Computed values

Crystal; Case; Theory; Remark; Adsorption energy E_ads (negative = exothermic) [eV]
GaCl3 adsorption complex on OH-covered amorphous SiO2, with 4.1 OH groups/nm²; coverage 0.69 per nm², intact; r2SCAN+rVV10; "this method missed its lab check; one small patch, and a learned potential made the glass; counts from the monomer, though the vapour can be largely dimers; the surface is metastable, as it has a lower form"; -1.38